VPd2Zn (space group No. 123); DFT-PBEsol (remark: without LO-TO splitting); highest-frequency Γ mode without LO–TO splitting: 274 cm-1
WMoC (space group No. 29); PET-MAD-S 1.6 (machine-learned potential) (remark: without LO-TO splitting); highest-frequency Γ mode without LO–TO splitting: 689 cm-1
AgCuAl2Te4 (space group I-42m); DFT-PBEsol (remark: without LO-TO splitting); highest-frequency Γ mode without LO–TO splitting: 336 cm-1
La2BiS (space group No. 166); DFT-PBEsol (remark: without LO-TO splitting); highest-frequency Γ mode without LO–TO splitting: 221 cm-1
VCr3 (space group No. 63); PET-OMat-S (machine-learned potential) (remark: without LO-TO splitting); highest-frequency Γ mode without LO–TO splitting: 338 cm-1
Ca8Mg2In (space group No. 44); DFT-PBEsol (remark: without LO-TO splitting); highest-frequency Γ mode without LO–TO splitting: 204 cm-1
WCo2Ni (space group No. 139); EAM (force field) (remark: doubtful: it relaxed to a cell whose proportions differ from the given one's by over 8%; without LO-TO splitting); highest-frequency Γ mode without LO–TO splitting: 289 cm-1
TaNbP2 (space group No. 7); DFT-PBEsol (remark: without LO-TO splitting); highest-frequency Γ mode without LO–TO splitting: 416 cm-1
In5S7 (space group No. 12); DFT-PBEsol (remark: without LO-TO splitting); highest-frequency Γ mode without LO–TO splitting: 319 cm-1
MoPd7 (space group No. 139); SevenNet-l3i5 (machine-learned potential) (remark: without LO-TO splitting); highest-frequency Γ mode without LO–TO splitting: 205 cm-1
ScSb3Se4Te2 (space group No. 6); SevenNet-0+D3(BJ) (machine-learned potential) (remark: without LO-TO splitting); highest-frequency Γ mode without LO–TO splitting: 206 cm-1
MnSnSe4 (space group C2/m); rVV10 (remark: without LO-TO splitting); highest-frequency Γ mode without LO–TO splitting: 246 cm-1
Cs2CuAuI6 (space group No. 139); PET-OMat-S+D3(BJ) (machine-learned potential) (remark: without LO-TO splitting); highest-frequency Γ mode without LO–TO splitting: 252 cm-1
CaPS3 (space group C2/m); DFT (LDA) (remark: without LO-TO splitting); highest-frequency Γ mode without LO–TO splitting: 564 cm-1
NiAu4 (space group I4/m); MACE-MPA-0 (machine-learned potential) (remark: without LO-TO splitting); highest-frequency Γ mode without LO–TO splitting: 141 cm-1
Ga2S2Te (space group No. 9); DFT-PBEsol (remark: without LO-TO splitting); highest-frequency Γ mode without LO–TO splitting: 376 cm-1